Computed values

[DFT-LDA] rhombohedral CaFeBi2O6 (R3): volume = 13 Å³/atom